formula & functional & remark & result \\
\hline
amorphous cobalt-yttrium-boron (77 at.% Co, 18 at.% Y and 5 at.% B) & r²SCAN & a learned potential made the glass & dens. 7.352 g cm⁻³; average coordination number 11.8; average bond length 2.667 Å; formation energy 0.0285 eV/atom \\
amorphous Hf$_{13}$La$_{9.2}$Si$_{7.5}$Ta$_{4.4}$O$_{65.9}$ & r2SCAN+rVV10 & a learned potential made the glass & dens. 6.755 g cm⁻³; tensile modulus 94.6 GPa; average cation coordination number 5.97; average bond length 2.153 Å; formation energy -3.49 eV/atom \\
amorphous Ta$_{18.6}$La$_{10.4}$Al$_{3.6}$O$_{67.4}$ & r2SCAN+rVV10 & a learned potential made the glass & dens. 6.981 g cm⁻³; tensile modulus 86.1 GPa; average cation coordination number 6.12; average bond length 2.171 Å; formation energy -3.31 eV/atom \\
amorphous arsenic-tellurium-selenium (14 at.% As, 13 at.% Te and 73 at.% Se) & r2SCAN+rVV10 & a learned potential made the glass & dens. 4.483 g cm⁻³; tensile modulus 13.8 GPa; average coordination number 2.17; average bond length 2.446 Å; formation energy 0.0596 eV/atom \\
amorphous Al92Y8 oxide & r2SCAN+rVV10 & a learned potential made the glass & dens. 3.319 g cm⁻³; tensile modulus 153 GPa; average cation coordination number 4.69; average bond length 1.861 Å; formation energy -3.28 eV/atom \\
amorphous Hf$_{19.9}$Ta$_{7.1}$Si$_{5.1}$O$_{67.8}$ & r2SCAN+rVV10 & a learned potential made the glass & dens. 7.985 g cm⁻³; tensile modulus 118 GPa; average cation coordination number 5.84; average bond length 2.022 Å; formation energy -3.42 eV/atom \\
amorphous Ta62Hf20Ti18 oxide & r2SCAN+rVV10 & a learned potential made the glass & dens. 7.437 g cm⁻³; tensile modulus 101 GPa; average cation coordination number 5.84; average bond length 1.995 Å; formation energy -3.19 eV/atom \\
amorphous In$_{28.6}$W$_{7.1}$O$_{64.3}$ & r2SCAN+rVV10 & a learned potential made the glass & dens. 6.841 g cm⁻³; tensile modulus 85.9 GPa; average cation coordination number 5.57; average bond length 2.098 Å; formation energy -1.92 eV/atom \\
amorphous Si$_{22.9}$B$_{8.6}$Al$_{2.5}$Zn$_{1.8}$O$_{64.2}$ & r2SCAN+rVV10 & a learned potential made the glass & dens. 2.245 g cm⁻³; tensile modulus 49.9 GPa; average cation coordination number 3.76; average bond length 1.597 Å; formation energy -2.82 eV/atom \\
amorphous Si55Al40B5 oxynitride with 42% N & r2SCAN+rVV10 & a learned potential made the glass & dens. 2.869 g cm⁻³; tensile modulus 162 GPa; average cation coordination number 4.03; average bond length 1.740 Å; formation energy -2.18 eV/atom \\
amorphous Ge44Sb22Se34 & r2SCAN+rVV10 & a learned potential made the glass & dens. 5.179 g cm⁻³; tensile modulus 35.1 GPa; average coordination number 3.15; average bond length 2.567 Å; formation energy -0.0191 eV/atom \\
amorphous La$_{10.5}$Hf$_{9.1}$Ta$_{7.7}$Y$_{7.7}$O$_{64.9}$ & r2SCAN+rVV10 & a learned potential made the glass & dens. 7.358 g cm⁻³; tensile modulus 109 GPa; average cation coordination number 6.55; average bond length 2.260 Å; formation energy -3.65 eV/atom \\
amorphous antimony-selenium (23 at.% Sb and 77 at.% Se) & r2SCAN+rVV10 & a learned potential made the glass & dens. 4.883 g cm⁻³; tensile modulus 17.9 GPa; average bond length 2.552 Å; formation energy -0.0519 eV/atom \\
amorphous W78B17N5 & r²SCAN & a learned potential made the glass & dens. 17.17 g cm⁻³; average coordination number 11.9; average bond length 2.732 Å; formation energy 0.190 eV/atom \\
amorphous indium-antimony-selenium (5 at.% In, 38 at.% Sb and 57 at.% Se) & r2SCAN+rVV10 & a learned potential made the glass & dens. 5.329 g cm⁻³; tensile modulus 22.4 GPa; average coordination number 2.82; average bond length 2.684 Å; formation energy -0.230 eV/atom \\
amorphous Ge25Se46S29 & r2SCAN+rVV10 & a learned potential made the glass & dens. 3.543 g cm⁻³; tensile modulus 13.5 GPa; average coordination number 2.50; formation energy -0.159 eV/atom \\
amorphous Ge28Ga9Se63 & a learned potential & - & dens. 4.326 g cm⁻³; atomic number density 34.12 atoms/nm³; average coordination number 2.811 \\
amorphous Zr55Si36Ta9 oxide & r2SCAN+rVV10 & a learned potential made the glass & dens. 4.498 g cm⁻³; tensile modulus 94.8 GPa; average cation coordination number 5.30; average bond length 1.966 Å; formation energy -3.31 eV/atom \\
amorphous La$_{31.7}$Hf$_{6.9}$O$_{61.4}$ & r2SCAN+rVV10 & a learned potential made the glass & dens. 6.755 g cm⁻³; tensile modulus 86.2 GPa; average cation coordination number 6.41; average bond length 2.398 Å; formation energy -3.71 eV/atom \\
amorphous germanium-arsenic-tellurium-selenium (39 at.% Ge, 23 at.% As, 7 at.% Te and 31 at.% Se) & r2SCAN+rVV10 & a learned potential made the glass & dens. 4.841 g cm⁻³; tensile modulus 30.8 GPa; average coordination number 3.00; average bond length 2.481 Å; formation energy -0.0329 eV/atom \\
amorphous Si$_{20.5}$Ta$_{11}$Sc$_{3.9}$O$_{45.2}$N$_{19.4}$ & a learned potential & - & dens. 4.482 g cm⁻³; atomic number density 72.32 atoms/nm³; average cation coordination number 4.519 \\
amorphous germanium-antimony-selenium (9 at.% Ge, 10 at.% Sb and 81 at.% Se) & r2SCAN+rVV10 & a learned potential made the glass & dens. 4.455 g cm⁻³; tensile modulus 13.8 GPa; average coordination number 2.32; average bond length 2.444 Å; formation energy -0.0500 eV/atom \\
amorphous Zn$_{23.6}$In$_{15.3}$Zr$_{4.8}$O$_{56.2}$ & r2SCAN+rVV10 & a learned potential made the glass & dens. 6.073 g cm⁻³; tensile modulus 98.3 GPa; average cation coordination number 4.89; average bond length 2.076 Å; formation energy -1.91 eV/atom \\
amorphous gallium-germanium-arsenic-tellurium-sulfur (5 at.% Ga, 6 at.% Ge, 27 at.% As, 39.7 at.% Te and 22.3 at.% S) & a learned potential & - & dens. 4.674 g cm⁻³; atomic number density 32.78 atoms/nm³; average coordination number 2.587 \\